{"compound": "triclinic AgInSnTeSe3", "space_group": "P1", "method": "PBEsol", "CBM effective mass [mₑ]": 0.07}
{"compound": "YAg2In", "space_group": "Fm-3m", "method": "LDA (VWN)", "density of states N(E) averaged over approximately EF ± 0.4 eV [states/eV per atom]": 0.367}
{"compound": "InGa5B2As8", "space_group": "R3m", "method": "GFN1-xTB (tight binding)", "volume [Å3/atom]": 21.3}
{"compound": "orthorhombic Li5AgCu4", "space_group": "Cmmm", "method": "MS-B86bl", "density of states N(E) averaged over approximately EF ± 0.2 eV [states/eV per atom]": 0.315}
{"compound": "cubic MoZn4", "space_group": "Im-3m", "method": "MACE-MPA-0 (machine-learned potential)", "G_VRH [GPa]": 16.63, "E_VRH [GPa]": 45.95, "C11 [GPa]": 69.23, "C12 [GPa]": 62.67, "C44 [GPa]": 41.04, "ν_VRH": 0.382}
{"compound": "hexagonal Sr2Co6Al3Ga", "space_group": "P-6m2", "method": "PBEsol", "bulk modulus B [GPa]": 112}
{"compound": "rhombohedral Be2CdZn2Te5", "space_group": "R3m", "method": "SevenNet-l3i5 (machine-learned potential)", "G_VRH [GPa]": 18.86, "E_VRH [GPa]": 49.53, "C11 [GPa]": 72.07, "C12 [GPa]": 31.85, "C13 [GPa]": 26.24, "C33 [GPa]": 85.12}
{"compound": "tetragonal V2Ir3In", "space_group": "P4/mmm", "method": "vdW-DF2", "remark": "without LO-TO splitting", "ω_max(Γ) [cm-1]": 271}
{"compound": "ScRuP", "space_group": "P-62m", "method": "r2SCAN+rVV10", "density of states N(E) averaged over approximately EF ± 0.2 eV [states/eV per atom]": 0.299}
{"compound": "cubic Ta3Pd", "space_group": "Pm-3n", "method": "vdW-DF-C09", "density of states N(E) averaged over approximately EF ± 0.2 eV [states/eV per atom]": 1.030}
{"compound": "tetragonal RbBe4As3", "space_group": "P4/mmm", "method": "MACE-MPA-0+D3(BJ) (machine-learned potential)", "G_VRH [GPa]": 31.30, "E_VRH [GPa]": 76.99, "C11 [GPa]": 124.0, "C12 [GPa]": 12.98, "C13 [GPa]": 27.71, "C33 [GPa]": 59.58}
{"compound": "MnAl4", "space_group": "Im-3m", "system": "on the lattice of MnGa4", "method": "PBEsol", "density of states N(E) averaged over approximately EF ± 0.4 eV [states/eV per atom]": 0.561, "highest Gamma-point phonon wavenumber of the calculated cell [cm-1]": 463.6, "largest atomic spin magnetic moment [μ_B]": 0.770}
{"compound": "cubic Ba2GaVO6", "space_group": "Fm-3m", "method": "r2SCAN", "formation enthalpy [eV per atom]": -2.73}
{"compound": "tetragonal V2Ga", "space_group": "I4/mmm", "method": "r2SCAN", "remark": "without LO-TO splitting", "ω_max(Γ) [cm-1]": 266}
{"compound": "tetragonal Al6As5Sb", "space_group": "P-4m2", "method": "PBEsol", "C33 [GPa]": 101.2, "C44 [GPa]": 47.64, "ν_VRH": 0.270, "empirically estimated Vickers hardness [GPa]": 5.612, "polycrystalline longitudinal sound velocity [km/s]": 5.556, "polycrystalline transverse sound velocity [km/s]": 3.118}
{"compound": "triclinic BaBSe3", "space_group": "P1", "method": "PBEsol", "volume [Å3/atom]": 27.9}
{"compound": "cubic AuGeSb", "space_group": "P2_13", "method": "PBEsol", "remark": "without LO-TO splitting", "ω_max(Γ) [cm-1]": 192}
{"compound": "monoclinic Tl2PbBr2I2", "space_group": "C2/m", "method": "PET-MAD-S 1.6 (machine-learned potential)", "bulk modulus B [GPa]": 15}
{"compound": "cubic perovskite SrFeO3", "space_group": "Pm-3m", "system": "-3% biaxial strain in the (110) plane", "method": "PBEsol", "softest optical mode frequency at q = 0 (negative if unstable) [cm-1]": 155.3}
{"compound": "trigonal BaSr2S3", "space_group": "P-3m1", "method": "r2SCAN", "formation enthalpy [eV per atom]": -2.46}
{"compound": "tetragonal Y2PtNi", "space_group": "P4/mmm", "method": "MACE-MPA-0 (machine-learned potential)", "formation enthalpy [eV per atom]": -0.78}
{"compound": "tetragonal ScZrN2", "space_group": "P4/mmm", "system": "under uniaxial strain of -0.5% in the [110] direction", "method": "HISS", "volume [Å3/atom]": 11.5}
{"compound": "HfO2", "space_group": "Pca21", "expt.": "HfO2 (phase not stated): refractive index 2.122 (at 589 nm)", "method": "HSE06+BSE", "lowest direct exciton binding energy [eV]": 0.577, "lowest dipole-allowed exciton energy [eV]": 5.726, "index of refraction at 589 nm (excitons included)": 2.252}
{"compound": "trigonal Hf4ZrS6Se4", "space_group": "P3m1", "method": "PET-MAD-S 1.6+D3(BJ) (machine-learned potential)", "remark": "without LO-TO splitting", "ω_max(Γ) [cm-1]": 326}